Crystal	Symmetry	Theory	Hill-averaged shear modulus G_H [GPa]	Young's modulus E in the Hill approximation [GPa]	Elastic stiffness constant C11 [GPa]	Elastic stiffness constant C12 [GPa]	Elastic stiffness constant C13 [GPa]	Elastic stiffness constant C33 [GPa]
Zr4FeGa	P4/mcc, No. 124	MACE-MPA-0 (machine-learned potential)	30.71	83.14	143.6	91.65	68.09	120.8